Within DFT-PBE, PrSiB3 (space group I-4m2) (remark: 4f moments left out) is found to have a magnetic moment per atom of 0.00 μ_B/atom.